Simulation summary

formula	space group	theory	bulk modulus [GPa]
orthorhombic BaCu2InS4	I222	PBEsol	63
MgScCu4	F-43m	PBEsol	116
Mo3IrRuAl3	P3m1	PBEsol	210
TiMnRhPb	F-43m	HSE06	186
rhombohedral Y3Ag3ZrTe8	R-3m	PBEsol	49
Mg3Ag2In	P4/mmm	MACE-MPA-0 (machine-learned potential)	48
Mg2PtO4	Cmmm	MACE-MPA-0 (machine-learned potential)	109
hexagonal VMoSe2Te2	P-6m2	r2SCAN+rVV10	41
rhombohedral Pb2AsI	R-3m	PBEsol	39
tetragonal Cu2Bi2O2SSe	P4mm	rVV10	77
tetragonal Zr2PdBi3	P-4m2	PBEsol	97
orthorhombic CSi7	Pmm2	r²SCAN	110
rhombohedral PbMgC2O6	R-3	HISS	92
orthorhombic LaGdLu2Co4Si4	Imm2	PBEsol	83
triclinic ordered LiAl0.5In0.5Se0.5S1.5	P1	PET-OMat-S (machine-learned potential)	39
cubic Sn7Pb	P-43m	SG4	40